Simulation summary

second intermediate in the aqueous cleavage of the Si-N bond of Si(OSiH3)3-NHSiH3 (a cluster model of silicon oxynitride) by water (helped by NH3), 3 further explicit waters, etchant at 1 mol/L, associative path; at this point: adduct; ωB97M-V/SMD//B3LYP-D4; Si-N Wiberg bond order (bond to the leaving group): 0.74; IAO charge on the central Si atom: 1.80 e; net atomic charge of the leaving N from IAO population analysis: -1.18 e
third intermediate in the aqueous cleavage of the Si-N bond of Si(NHSiH3)F2-NHSiH3 (a cluster model of silicon nitride) by HF with HCl, 3 further explicit waters, etchant at 1 mol/L, its parts already together, associative path; at this point: adduct; ωB97M-V/SMD//B3LYP-D4; Si-N Wiberg bond order (bond to the leaving group): 0.59; IAO charge on the central Si atom: 1.99 e; net atomic charge of the leaving N from IAO population analysis: -0.98 e